First-principles data

## N on O's site in amorphous InGaZnO4 (cooled at 3 K/ps), Fermi level at the conduction band minimum, against ½N2 and ½O2
HISS results
remark: a learned potential made the glass; not checked against measurements, and a related check on crystals missed; a single hole may be bound too weakly
standard deviation of the formation energy over sites, charge state 0: 0.25 eV